First-principles data

ordered Mg<sub>0.5</sub>Cd<sub>0.5</sub>Te (space group P-4m2), substitutional Bi impurity at the Mg site, site fraction 1/8
functional: GGA-PBEsol
lattice constant a: 4.583 Å
lattice constant c: 6.590 Å
mean distance from the doped site to its 4 nearest neighbours: 3.057 Å
change in volume per atom: 2.312 %

Hg<sub>3</sub>ZnSe<sub>2</sub>Te<sub>2</sub> (space group Cm)
functional: GGA-PBEsol
lattice constant a: 14.60 Å
lattice constant b: 4.373 Å
lattice constant c: 7.591 Å
density: 7.521 g/cm³
mean distance to the nearest neighbour: 2.610 Å
β of the conventional cell: 100.2 °

Al<sub>13</sub>Os<sub>4</sub> (space group C2/m)
functional: GGA-PBE
lattice constant a: 17.72 Å
lattice constant b: 4.241 Å
lattice constant c: 7.815 Å
β of the conventional cell: 115.8 °

Ga4Te2SeS (space group P3m1), Si substituting for Ga (site 3 of 8), 4.17% Si
functional: PBE+D3(BJ)
lattice constant a: 3.891 Å
lattice constant c: 32.02 Å
mean distance from the doped site to its 4 nearest neighbours: 2.542 Å
change in volume per atom: -0.601 %

Ga3Al2As5 (space group Cm), Fe substituting for Ga (site 1 of 3), 1 in 9
functional: r²SCAN
lattice constant a: 6.947 Å
lattice constant b: 4.010 Å
lattice constant c: 16.50 Å
mean distance from the doped site to its 4 nearest neighbours: 2.431 Å
change in volume per atom: -0.210 %

K3ZnH5 (space group I4/mcm), Ba substituting for K (10-fold site), 1 in 12
functional: GGA-PBEsol
lattice constant a: 7.273 Å
lattice constant c: 11.20 Å
mean distance from the doped site to its 10 nearest neighbours: 2.890 Å
change in volume per atom: -0.177 %

B2 IrAl
functional: r²SCAN
lattice constant a: 2.993 Å
measured: a = 2.985 Å (B2)

ordered Sn<sub>0.5</sub>Ge<sub>0.125</sub>Si<sub>0.375</sub> (space group R3m), substitutional In impurity at the Sn site (site 1 of 4), biaxial ε<sub>∥</sub> = +1% on (0001), 25% In
functional: GGA-PBEsol
lattice constant a: 4.266 Å
lattice constant c: 42.82 Å
mean distance from the doped site to its 4 nearest neighbours: 2.794 Å
change in volume per atom: 2.013 %

ZrNb3C4 (space group R-3m)
functional: GGA-PBEsol
lattice constant a: 3.181 Å
lattice constant c: 31.20 Å

B2 ScAl, substitutional Ta impurity at the Sc site, site fraction 1/16
functional: GGA-PBEsol
lattice constant a: 3.334 Å
mean distance from the doped site to its 8 nearest neighbours: 2.842 Å
change in volume per atom: -1.050 %

Nb<sub>2</sub>CAs MAX phase (space group P6<sub>3</sub>/mmc), substitutional N impurity at the C site, site fraction 1/8
functional: GGA-PBEsol
lattice constant a: 3.295 Å
lattice constant c: 11.91 Å
mean distance from the doped site to its 6 nearest neighbours: 2.203 Å
change in volume per atom: -0.227 %

GaAlNP (space group P3m1), Sn substituting for Ga, 1 in 9
functional: GGA-PBEsol
lattice constant a: 3.475 Å
lattice constant c: 5.858 Å
mean distance from the doped site to its nearest neighbour: 2.152 Å
change in volume per atom: 1.928 %